Calculated properties

RPBE//rev-vdW-DF2 run on MoO2Cl2 adsorbed on the Mo(110) surface precovered with 10.7 × 10^14 NH/cm², 1.12 nm² of surface per periodic cell (remark: the same calculation in rev-vdW-DF2 missed its lab check on clean surfaces; the layer rearranges into a higher form than its reference, and a lower one may exist) finished: adsorption energy (negative if bound) = -0.44 eV
rev-vdW-DF2 run on SiH(NMe2)3 adsorbed on Ru(0001), with a quarter layer of O in hcp hollows (2×2), coverage 0.99 per nm², intact (remark: not checked against measurements; at best metastable, as a reacted form is lower in r2SCAN+rVV10) finished: adsorption energy (negative if bound) = -1.51 eV
ωB97M-V//r²SCAN+rVV10 run on aniline adsorbed on bare monoclinic HfO2(001), coverage 0.95 per nm², intact (remark: the surface is metastable, as it has a lower form) finished: adsorption energy (negative if bound) = -1.75 eV
r²SCAN+rVV10 run on RuCp2 adsorbed on a free monolayer of WSe2, non-dissociative adsorption, θ = 0.66 nm⁻² (remark: not checked against measurements) finished: adsorption energy (negative if bound) = -0.47 eV
HSE06-D3//r²SCAN+rVV10 run on ZrCl4 adsorbed on β-Si3N4(0001) with 6.0 OH and 6.0 NH per nm², coverage 0.67 per nm², intact (remark: not checked against measurements; the surface is metastable, as it has a lower form; a bond of the surface opens) finished: adsorption energy (negative if bound) = -1.57 eV
rev-vdW-DF2 run on C6H5NH2 adsorbed on bare Al(111), non-dissociative adsorption, θ = 0.91 nm⁻² (remark: the same calculation in r2SCAN+rVV10 missed its lab check) finished: adsorption energy (negative if bound) = -0.89 eV
RPA+rSE@PBEsol//r²SCAN+rVV10 run on H2S on am-Al2O3 with a surface OH concentration of 7.2×10¹⁴ cm⁻², non-dissociative adsorption, θ = 0.90 nm⁻² (remark: not checked against measurements; one small patch, and a learned potential made the glass; the surface is metastable, as it has a lower form) finished: adsorption energy (negative if bound) = -0.55 eV
RPBE//rev-vdW-DF2 run on SiH3OC(CH3)(CHC(CH3)(O)) adsorbed on Si-terminated MnP-type RhSi(011) (axes b < a < c) (remark: the same calculation in rev-vdW-DF2 missed its lab check; a lower, chelated state may have been missed) finished: adsorption energy (negative if bound) = -0.30 eV, formation energy (against CH4(g), H2O(g), SiH4(g) and H2(g)) = 5.91 eV
r²SCAN+rVV10//rev-vdW-DF2 run on CH3CH2CH2CH3 adsorbed on Ir(211) (remark: the same calculation in rev-vdW-DF2 missed its lab check) finished: adsorption energy (negative if bound) = -0.85 eV, formation energy (against CH4(g) and H2(g)) = 1.36 eV
rev-vdW-DF2 run on CpH* on W(110) (remark: this method missed its lab check) finished: adsorption energy (negative if bound) = -2.60 eV, formation energy (against CH4(g) and H2(g)) = 3.40 eV
ωB97M-V//r²SCAN+rVV10 run on CHF3/α-quartz SiO2(0001), geminal silanol density 9.7 nm⁻², non-dissociative adsorption, θ = 0.70 nm⁻² (remark: the same calculation in r2SCAN+rVV10 missed its lab check) finished: adsorption energy (negative if bound) = -0.26 eV
rev-vdW-DF2 run on Al(C2H5)3/NiAl(110) with mixed Al/Ni termination (remark: this method missed its lab check) finished: adsorption energy (negative if bound) = -1.20 eV, formation energy (against Al(s), CH4(g) and H2(g)) = 3.21 eV
rev-vdW-DF2//r²SCAN+rVV10 run on TiF4 on the bare p(2×2)-reconstructed Ge(100) surface with buckled dimers, non-dissociative adsorption, θ = 0.78 nm⁻² (remark: the same calculation in r2SCAN+rVV10 missed its lab check) finished: adsorption energy (negative if bound) = -0.35 eV
optB88-vdW//rev-vdW-DF2 run on CH3OH adsorbed on Ni/Si-terminated NiSi(111) (remark: the same calculation in rev-vdW-DF2 missed its lab check) finished: adsorption energy (negative if bound) = -0.84 eV, formation energy (against CH4(g), H2O(g) and H2(g)) = 0.31 eV
r²SCAN+rVV10//rev-vdW-DF2 run on atomic Cl adsorbed on Si-terminated TiSi(210) (axes b < c < a) (remark: the same calculation in rev-vdW-DF2 missed its lab check) finished: adsorption energy (negative if bound) = -3.76 eV, formation energy (against HCl(g) and H2(g)) = -1.49 eV
rev-vdW-DF2 run on EtCpH adsorbed on Si-terminated IrSi(011) (axes b < a < c), EtCpH: 1-ethylcyclopentadiene (remark: this method missed its lab check) finished: adsorption energy (negative if bound) = -1.99 eV, formation energy (against CH4(g) and H2(g)) = 5.12 eV
RPBE-D3//r²SCAN+rVV10 run on CF3 adsorbed on bare anatase TiO2(101), coverage 0.86 per nm², intact (remark: not checked against measurements; a self-trapped state could be lower; the gap nearly closes, so it's sensitive to the cell and method) finished: adsorption energy (negative if bound) = -1.80 eV
rev-vdW-DF2 run on CH2CCO on Rh(111) (remark: this method missed its lab check) finished: adsorption energy (negative if bound) = -3.11 eV, formation energy (against CH4(g), H2O(g) and H2(g)) = 3.46 eV
ωB97M-V//r²SCAN+rVV10 run on EtI adsorbed on diamond(100)-(2×1), with one H on each dimer atom, coverage 0.99 per nm², intact (remark: not checked against measurements) finished: adsorption energy (negative if bound) = -0.44 eV
RPA+rSE@PBEsol//r²SCAN+rVV10 run on EtOH adsorbed on Si0.5Ge0.5(100)-(2×1), with one H on each dimer atom, non-dissociative adsorption, θ = 0.82 nm⁻² (remark: not checked against measurements; one random arrangement of the alloy) finished: adsorption energy (negative if bound) = -0.37 eV
HSE06-D3//r²SCAN+rVV10 run on NiCp2 adsorbed on Si(100)-(2×1), with one H on each dimer atom, coverage 0.85 per nm², intact (remark: not checked against measurements; at best metastable, as a reacted form is lower in r2SCAN+rVV10) finished: adsorption energy (negative if bound) = -0.60 eV
r²SCAN+rVV10 run on H2S on the GaN(0001) surface with three F atoms per four top-layer Ga, non-dissociative adsorption, θ = 0.95 nm⁻² (remark: not checked against measurements; the slab has an unscreened polarization field; a bond of the surface opens) finished: adsorption energy (negative if bound) = -1.59 eV
ωB97M-V//r²SCAN+rVV10 run on O2 on an initially clean (110) surface of InP, non-dissociative adsorption, θ = 0.68 nm⁻² (remark: the same calculation in r2SCAN+rVV10 missed its lab check; a bond of the surface opens) finished: adsorption energy (negative if bound) = -1.15 eV
r²SCAN+rVV10//rev-vdW-DF2 run on N2* on Al-terminated RuAl(100) (remark: the same calculation in rev-vdW-DF2 missed its lab check) finished: adsorption energy (negative if bound) = -0.71 eV, formation energy (against NH3(g) and H2(g)) = 1.28 eV